Simulation summary

An Al-on-Si antisite defect in low cordierite Mg$_2$Al$_4$Si$_5$O$_{18}$ (site 4a at 0 0 0.25) was studied in r2SCAN with HSE06 band edges (remark: further charges may be stable), where its full width at half maximum of the emission band at room temperature for electron capture at charge 0 equals 0.83 eV.
O vacancy in Ba2SrWO6 (C2/m) (site 8j at 0.04 0.27 0.32) was studied in r2SCAN with HSE06 band edges (remark: further charges may be stable), where its spectral width of the emission at room temperature (h⁺ capture, initial q = +1) equals 0.66 eV.